Compound; Case; Functional; Remark; Result
amorphous SiO₂ with 4.1×10¹⁴ OH/cm²; "reaction O-[C3H9Si]* + TaCl5 → O-TaCl4* + [C3H9Si]Cl at a full inhibitor layer of (dimethylamino)trimethylsilane (bound by SiMe3(NMe2) + H* → SiC3H9* + C2H7N; 2.8 per nm²), lateral cell area 1.45 nm², under 10 Pa of gas"; transition-state theory on rev-vdW-DF2//r²SCAN+rVV10; "not checked against measurements; an unconfirmed saddle; one patch of a glass that a learned potential made; the slab has a lower form; with estimated vibrations"; "Arrhenius activation energy at 400 °C, relative to the adsorbed state 1.66 eV; lg(k/s⁻¹) for the reaction starting from the adsorbed state, 400 °C 2.0; log10(k_rev/s⁻¹) at 400 °C 4.4; log10 of the reactive uptake coefficient at 400 °C -12.2"
a-Si₃N₄ surface bearing 4.3 NH₂ groups and 4.3 NH groups per nm²; "reaction [C2H3O2]* + Hf(MeCp)2Me2 → Me* + [C2H3O2]Hf(MeCp)2Me (Hf(MeCp)2Me2 = dimethylbis(methylcyclopentadienyl)hafnium) at a full inhibitor layer of acetic acid (bound by AcOH + NH2* → C2H3O2* + NH3; 4.3 per nm²), less one molecule per cell,, lateral cell area 1.16 nm², under 10 Pa of gas"; transition-state theory on r²SCAN+rVV10; "not checked against measurements; crowded by its periodic images; from a constrained structure, not a true saddle; its edge-sharing tetrahedra may be unusually reactive; one patch of a glass that a learned potential made; the slab has a lower form; with estimated vibrations"; "Arrhenius activation energy at 250 °C, relative to the adsorbed state 1.76 eV; log10(ν / s⁻¹) of the reaction out of the adsorbed state at 250 °C 12.0; lg(k/s⁻¹) for the reaction starting from the adsorbed state, 250 °C -4.9"
amorphous Al2O3 with 7.2 OH per nm²; "reaction [C4H9O3P]H* + MoO2Cl2 → [C4H9O3P]MoOCl2(OH)* at a full inhibitor layer of butylphosphonic acid (bound by BuPO3H2 + OH* → PC4H10O3* + H2O; 5.4 per nm²), 1.11 nm² cell, gas at 10 Pa"; transition-state theory on ωB97M-V//r²SCAN+rVV10; "not checked against measurements; an unconfirmed saddle; one patch of a glass that a learned potential made; the reference layer relaxed to a lower form; the slab has a lower form; with estimated vibrations"; "Arrhenius activation energy at 400 °C, relative to the adsorbed state 1.45 eV; lg(k/s⁻¹) for the reaction starting from the adsorbed state, 400 °C 1.5; log10(k_rev/s⁻¹) at 400 °C 6.1; log10 of the forward rate per site in s⁻¹ at 400 °C, ignoring the reverse reaction -7.9"
clean W(110) surface; "reaction Zr(NMe2)4 → C8H23N4Zr* + H* (by C-H scission; Zr(NMe2)4 = tetrakis(dimethylamido)zirconium) at a full inhibitor layer of aniline (bound by aniline → C6H6N* + ½ H2; 2.0 per nm²), less one molecule per cell,, lateral cell area 1.48 nm², under 10 Pa of gas"; transition-state theory on r²SCAN+rVV10; "not checked against measurements; from a constrained structure, not a true saddle; with estimated vibrations"; "Arrhenius activation energy at 250 °C, relative to the adsorbed state 0.20 eV; log10(ν / s⁻¹) of the reaction out of the adsorbed state at 250 °C 13.1; lg(k/s⁻¹) for the reaction starting from the adsorbed state, 250 °C 11.2; log10(k_rev/s⁻¹) at 250 °C -1.6; log10 of the reactive uptake coefficient at 250 °C 0.0"